{"compound": "ordered LiAl0.75Ga0.25C", "space_group": "P-43m, No. 215", "method": "PET-OMAD-S (machine-learned potential)", "mean atomic volume [Å3/atom]": 9.9}
{"compound": "SnSeS", "system": "(110) film, about 8 Å thick ({100} on the underlying cubic axes)", "method": "PBEsol+D3(BJ)", "ionization potential [eV]": 5.82}
{"compound": "Mg6AlSn", "space_group": "P-6m2", "method": "PET-MAD-S 1.6 (machine-learned potential)", "Hill shear modulus [GPa]": 20.31, "VRH Young's modulus [GPa]": 52.85, "highest Γ-point phonon frequency of the simulation cell [cm⁻¹]": 268.9, "mixing energy relative to Mg3Sn and Mg3Al in the P63/mmc structure [meV atom⁻¹]": 3.084, "ν (Hill average)": 0.301, "longitudinal sound speed in the polycrystalline material [km/s]": 5.019}
{"compound": "SnPtSe4", "space_group": "C2/m, No. 12", "system": "nanosheet, 2-layer slab", "method": "rev-vdW-DF2", "mean nearest-neighbor separation [Å]": 2.569, "z_max − z_min of the atomic positions [Å]": 8.709, "average spacing between adjacent layers [Å]": 5.665}